Simulation summary

* Mn diffusion along the Σ11 (332)[1-10] symmetric tilt grain boundary in fcc Cu: RPBE (remark: the same calculation in r2SCAN missed its lab check) energy of substitutional Mn relative to the lowest-energy Mn configuration there 0.00 eV, energy of the Mn_Cu–V_Cu pair relative to the most stable Mn state there 0.28 eV, energy difference between the Mn interstitial or interstitialcy and the most stable state of Mn there 0.66 eV
* Mn diffusion along the (10-12)[1-210] symmetric tilt grain boundary in hcp Ru: RPBE (remark: the same calculation in r2SCAN missed its lab check) energy of substitutional Mn relative to the lowest-energy Mn configuration there 0.00 eV, energy of the Mn_Ru–V_Ru pair relative to the most stable Mn state there 1.44 eV, energy difference between the Mn interstitial or interstitialcy and the most stable state of Mn there 2.85 eV